First-principles data

[r2SCAN] Sr4N2BrI [R-3m]: average volume per atom = 25.8 A^3/atom
[r2SCAN] MgHg₄STe₄ [Imm2, no. 44]: average volume per atom = 32.8 A^3/atom